- bare Ru(0001) vs. a-SiO2 (4.1 OH/nm²), initial uptake of tricarbonyl(trimethylenemethane)ruthenium after the inhibitor butylamine (100 Pa; a layer with a one-molecule gap in each cell wherever it stays), precursor pressure at the surface 10 Pa: transition-state theory on optB88-vdW//r2SCAN+rVV10 (no better than guessing on published processes) (remark: r2SCAN+rVV10 missed its lab check on sticking probabilities; first steps on ideal surfaces, not a film's selectivity; one patch of a glass that a learned potential made; the limits are for a further step that takes 1 s or no time; the reference surface relaxed to a lower form; the slab has a lower form; this approach missed its lab check on selectivity; uptake on Ru(0001) may be too high) lower limit of log10 of the uptake-rate ratio Ru(0001)/SiO2 at 250 °C 4.7, lower limit of log10 of the uptake-rate ratio Ru(0001)/SiO2 at 350 °C 4.8, upper limit of the log10 uptake-rate ratio Ru(0001)/SiO2 at 250 °C 6.9, upper limit of the log10 uptake-rate ratio Ru(0001)/SiO2 at 350 °C 8.7